Calculated properties

1. m-ZrO2, In interstitial (In_i), at the lowest point of the migration energy curve: DFT-PBEsol (remark: a rival form or path lies close; not checked against measurements) lowest principal value of the force dipole tensor at defect charge q = +1, Fermi level at the top of the valence band (positive when it dilates the crystal) 9.5 eV, P_2 (principal elastic dipole components ordered P_1 ≤ P_2 ≤ P_3, positive = expansive), q = +1, E_F = E_VBM 19.8 eV, highest principal component of the elastic dipole tensor, P_max (charge state +1, Fermi level at the valence band maximum, positive for expansion of the host) 25.8 eV
2. alpha-Al2O3 (R-3c, no. 167), Ni-on-Al substitution (NiAl), ground-state structure at each charge state q: hybrid DFT (HSE06) (remark: the supercell may bias an open shell's anisotropy; not checked against measurements) lowest principal elastic dipole moment at charge 0 (positive sign: defect expands the lattice) -0.3 eV, intermediate eigenvalue of the elastic dipole tensor in charge state 0 (positive for lattice expansion) 0.1 eV, elastic dipole tensor, max. principal value (q = 0, > 0 for expansion) 6.4 eV
3. alpha-quartz SiO2 (P3_221, no. 154), O self-interstitial (O_i), ground-state structure at each charge state q: DFT (r2SCAN) (remark: not checked against measurements) lowest principal elastic dipole moment at charge 0 (positive sign: defect expands the lattice) -0.5 eV, intermediate eigenvalue of the elastic dipole tensor in charge state 0 (positive for lattice expansion) 0.6 eV, elastic dipole tensor, max. principal value (q = 0, > 0 for expansion) 12.0 eV
4. 4H-SiC (P6_3mc, no. 186), F-on-C substitution (FC), ground-state structure at each charge state q: DFT (r2SCAN) (remark: not checked against measurements) lowest principal elastic dipole moment at charge 0 (positive sign: defect expands the lattice) -5.6 eV, intermediate eigenvalue of the elastic dipole tensor in charge state 0 (positive for lattice expansion) 12.5 eV, elastic dipole tensor, max. principal value (q = 0, > 0 for expansion) 20.5 eV
5. diamond cubic Si (Fd-3m), N on Si's site next to a vacancy of Si, in its lowest form at each charge: DD-r2SCAN lowest principal value of the force dipole tensor at defect charge q = +1, Fermi level at the top of the valence band (positive when it dilates the crystal) -26.6 eV, P_2 (principal elastic dipole components ordered P_1 ≤ P_2 ≤ P_3, positive = expansive), q = +1, E_F = E_VBM -26.6 eV, highest principal component of the elastic dipole tensor, P_max (charge state +1, Fermi level at the valence band maximum, positive for expansion of the host) 1.3 eV
6. C (Fd-3m), B on C's site next to a vacancy of C, in its lowest form at each charge: hybrid DFT (HSE06) lowest principal value of the force dipole tensor at defect charge q = +1, Fermi level at the top of the valence band (positive when it dilates the crystal) 0.3 eV, P_2 (principal elastic dipole components ordered P_1 ≤ P_2 ≤ P_3, positive = expansive), q = +1, E_F = E_VBM 6.6 eV, highest principal component of the elastic dipole tensor, P_max (charge state +1, Fermi level at the valence band maximum, positive for expansion of the host) 6.6 eV
7. ordered Hf0.5Zr0.5O2 (Pc, no. 7), zirconium–oxygen divacancy (VZr–VO), ordered phase of the alloy, minimum-energy defect configuration at each q: DD-r2SCAN (remark: not checked against measurements) lowest principal value of the force dipole tensor at defect charge q = -2, Fermi level at the top of the valence band (positive when it dilates the crystal) 0.9 eV, P_2 (principal elastic dipole components ordered P_1 ≤ P_2 ≤ P_3, positive = expansive), q = -2, E_F = E_VBM 7.5 eV, highest principal component of the elastic dipole tensor, P_max (charge state -2, Fermi level at the valence band maximum, positive for expansion of the host) 15.5 eV
8. wurtzite AlN, O–Li defect pair (ON–LiAl), ground-state structure at each charge state q: DFT (r2SCAN) (remark: not checked against measurements) lowest principal value of the force dipole tensor at defect charge q = -1, Fermi level at the top of the valence band (positive when it dilates the crystal) -5.5 eV, P_2 (principal elastic dipole components ordered P_1 ≤ P_2 ≤ P_3, positive = expansive), q = -1, E_F = E_VBM 5.5 eV, highest principal component of the elastic dipole tensor, P_max (charge state -1, Fermi level at the valence band maximum, positive for expansion of the host) 6.9 eV
9. tetragonal GeO2, vacancy–As defect pair (VO–AsGe), ground-state structure at each charge state q: DFT (r2SCAN) (remark: not checked against measurements) lowest principal value of the force dipole tensor at defect charge q = -1, Fermi level at the top of the valence band (positive when it dilates the crystal) 8.4 eV, P_2 (principal elastic dipole components ordered P_1 ≤ P_2 ≤ P_3, positive = expansive), q = -1, E_F = E_VBM 10.9 eV, highest principal component of the elastic dipole tensor, P_max (charge state -1, Fermi level at the valence band maximum, positive for expansion of the host) 12.4 eV
10. ferroelectric orthorhombic HfO2, C-on-O substitution (CO), ground-state structure at each charge state q: DFT (r2SCAN) (remark: the supercell may bias an open shell's anisotropy; not checked against measurements) lowest principal value of the force dipole tensor at defect charge q = -1, Fermi level at the top of the valence band (positive when it dilates the crystal) 3.3 eV, P_2 (principal elastic dipole components ordered P_1 ≤ P_2 ≤ P_3, positive = expansive), q = -1, E_F = E_VBM 7.8 eV, highest principal component of the elastic dipole tensor, P_max (charge state -1, Fermi level at the valence band maximum, positive for expansion of the host) 10.7 eV
11. beta-Ga2O3 (C2/m), Ni on Ga's site, in its lowest form at each charge: hybrid DFT (HSE06) (remark: the supercell may bias an open shell's anisotropy; not checked against measurements) lowest principal elastic dipole moment at charge 0 (positive sign: defect expands the lattice) -4.7 eV, intermediate eigenvalue of the elastic dipole tensor in charge state 0 (positive for lattice expansion) -3.7 eV, elastic dipole tensor, max. principal value (q = 0, > 0 for expansion) 0.9 eV
12. diamond-cubic Ge (Fd-3m, no. 227), Br interstitial (Br_i), at the lowest point of the migration energy curve: DFT (r2SCAN) (remark: this method missed its lab check) lowest principal value of the force dipole tensor at defect charge q = +1, Fermi level at the top of the valence band (positive when it dilates the crystal) 6.6 eV, P_2 (principal elastic dipole components ordered P_1 ≤ P_2 ≤ P_3, positive = expansive), q = +1, E_F = E_VBM 8.6 eV, highest principal component of the elastic dipole tensor, P_max (charge state +1, Fermi level at the valence band maximum, positive for expansion of the host) 29.3 eV
13. WC-type TaN, Hf-on-Ta substitution (HfTa): DFT (r2SCAN) (remark: a doubtful electronic state; not checked against measurements) lowest eigenvalue of the elastic dipole tensor (positive for lattice expansion) 4.6 eV, second-largest principal component of the elastic dipole tensor (positive if the defect expands the lattice) 5.6 eV, P_1 (elastic dipole principal values ordered P_1 ≥ P_2 ≥ P_3, positive for dilatation of the crystal) 5.6 eV
14. CaF2 (Fm-3m), vacancy of Ca, in its lowest form at each charge: DFT (r2SCAN) (remark: the supercell may bias an open shell's anisotropy; not checked against measurements) lowest principal value of the force dipole tensor at defect charge q = -1, Fermi level at the top of the valence band (positive when it dilates the crystal) 1.8 eV, P_2 (principal elastic dipole components ordered P_1 ≤ P_2 ≤ P_3, positive = expansive), q = -1, E_F = E_VBM 6.8 eV, highest principal component of the elastic dipole tensor, P_max (charge state -1, Fermi level at the valence band maximum, positive for expansion of the host) 7.2 eV
15. c-BN, N self-interstitial (N_i), ground-state structure at each charge state q: DD-r2SCAN (remark: not checked against measurements) lowest principal value of the force dipole tensor at defect charge q = +1, Fermi level at the top of the valence band (positive when it dilates the crystal) 18.7 eV, P_2 (principal elastic dipole components ordered P_1 ≤ P_2 ≤ P_3, positive = expansive), q = +1, E_F = E_VBM 18.7 eV, highest principal component of the elastic dipole tensor, P_max (charge state +1, Fermi level at the valence band maximum, positive for expansion of the host) 42.2 eV
16. InGaZnO4 (P2/m), Tc on Ga's site, with its cations ordered, in its lowest form at each charge: DD-r2SCAN (remark: the supercell may bias an open shell's anisotropy; not checked against measurements) lowest principal elastic dipole moment at charge 0 (positive sign: defect expands the lattice) 6.4 eV, intermediate eigenvalue of the elastic dipole tensor in charge state 0 (positive for lattice expansion) 7.7 eV, elastic dipole tensor, max. principal value (q = 0, > 0 for expansion) 12.8 eV
17. hafnon (HfSiO4), Sb-on-Hf substitution (SbHf), ground-state structure at each charge state q: DD-r2SCAN (remark: not checked against measurements) lowest principal value of the force dipole tensor at defect charge q = -1, Fermi level at the top of the valence band (positive when it dilates the crystal) 16.8 eV, P_2 (principal elastic dipole components ordered P_1 ≤ P_2 ≤ P_3, positive = expansive), q = -1, E_F = E_VBM 16.8 eV, highest principal component of the elastic dipole tensor, P_max (charge state -1, Fermi level at the valence band maximum, positive for expansion of the host) 18.2 eV
18. cubic In2O3, vacancy–Cl defect pair (VO–ClO), at the lowest point of the migration energy curve: DFT-PBEsol (remark: a rival form or path lies close; not checked against measurements) lowest principal value of the force dipole tensor at defect charge q = +3, Fermi level at the top of the valence band (positive when it dilates the crystal) 10.7 eV, P_2 (principal elastic dipole components ordered P_1 ≤ P_2 ≤ P_3, positive = expansive), q = +3, E_F = E_VBM 16.5 eV, highest principal component of the elastic dipole tensor, P_max (charge state +3, Fermi level at the valence band maximum, positive for expansion of the host) 20.6 eV
19. C54 TiSi2 (Fddd, no. 70), C interstitial (C_i), at the lowest point of the migration energy curve: DFT-PBEsol (remark: a rival form or path lies close; not checked against measurements) lowest eigenvalue of the elastic dipole tensor (positive for lattice expansion) -2.5 eV, second-largest principal component of the elastic dipole tensor (positive if the defect expands the lattice) -1.8 eV, P_1 (elastic dipole principal values ordered P_1 ≥ P_2 ≥ P_3, positive for dilatation of the crystal) 13.9 eV
20. cubic Y2O3 (Ia-3), Si on Y's site, in its lowest form at each charge: hybrid DFT (HSE06) (remark: not checked against measurements) lowest principal value of the force dipole tensor at defect charge q = -1, Fermi level at the top of the valence band (positive when it dilates the crystal) -7.0 eV, P_2 (principal elastic dipole components ordered P_1 ≤ P_2 ≤ P_3, positive = expansive), q = -1, E_F = E_VBM -3.8 eV, highest principal component of the elastic dipole tensor, P_max (charge state -1, Fermi level at the valence band maximum, positive for expansion of the host) 10.4 eV
21. beta-Si3N4 (P63/m), O on N's site, in its lowest form at each charge: hybrid DFT (HSE06) (remark: a doubtful state; not checked against measurements) lowest principal value of the force dipole tensor at defect charge q = -1, Fermi level at the top of the valence band (positive when it dilates the crystal) -2.6 eV, P_2 (principal elastic dipole components ordered P_1 ≤ P_2 ≤ P_3, positive = expansive), q = -1, E_F = E_VBM 1.0 eV, highest principal component of the elastic dipole tensor, P_max (charge state -1, Fermi level at the valence band maximum, positive for expansion of the host) 9.7 eV
22. hexagonal GaN, N on the Ga site (NGa), ground-state structure at each charge state q: hybrid DFT (HSE06) (remark: not checked against measurements) lowest principal elastic dipole moment at charge 0 (positive sign: defect expands the lattice) -15.4 eV, intermediate eigenvalue of the elastic dipole tensor in charge state 0 (positive for lattice expansion) -15.4 eV, elastic dipole tensor, max. principal value (q = 0, > 0 for expansion) 7.4 eV
23. bixbyite Sc2O3, Zr-on-Sc substitution (ZrSc), ground-state structure at each charge state q: DD-r2SCAN (remark: not checked against measurements) lowest principal value of the force dipole tensor at defect charge q = +1, Fermi level at the top of the valence band (positive when it dilates the crystal) 1.8 eV, P_2 (principal elastic dipole components ordered P_1 ≤ P_2 ≤ P_3, positive = expansive), q = +1, E_F = E_VBM 2.2 eV, highest principal component of the elastic dipole tensor, P_max (charge state +1, Fermi level at the valence band maximum, positive for expansion of the host) 2.4 eV
24. zincite (ZnO), vacancy–Cu defect pair (VO–CuZn), ground-state structure at each charge state q: HSEsol (remark: not checked against measurements) lowest principal value of the force dipole tensor at defect charge q = +1, Fermi level at the top of the valence band (positive when it dilates the crystal) 8.4 eV, P_2 (principal elastic dipole components ordered P_1 ≤ P_2 ≤ P_3, positive = expansive), q = +1, E_F = E_VBM 10.7 eV, highest principal component of the elastic dipole tensor, P_max (charge state +1, Fermi level at the valence band maximum, positive for expansion of the host) 12.4 eV
25. zinc-blende Si0.5Ge0.5, H–H defect pair (H_i–H_i), ordered phase of the alloy, minimum-energy defect configuration at each q: DD-r2SCAN (remark: not checked against measurements) lowest principal elastic dipole moment at charge 0 (positive sign: defect expands the lattice) 2.7 eV, intermediate eigenvalue of the elastic dipole tensor in charge state 0 (positive for lattice expansion) 3.0 eV, elastic dipole tensor, max. principal value (q = 0, > 0 for expansion) 3.0 eV